{"compound": "Zr2MoRh", "space_group": "Fm-3m", "system": "neutral Mo-on-Rh antisite, 32-atom cell", "method": "LDA (VWN)", "remark": "doubtful", "D(E) averaged from about 0.4 eV below to about 0.4 eV above E_F [states/eV per atom]": 0.889}
{"compound": "Ga4N3As", "space_group": "Pm, No. 6", "method": "WC", "D(E) averaged from about 0.4 eV below to about 0.4 eV above E_F [states/eV per atom]": 0.049}